First-principles data

Formula & Symmetry & Functional & Calculated bandgap energy [eV] \\
\hline
Ag1 Pt3 & Pmm2 & HISS & 0.00 \\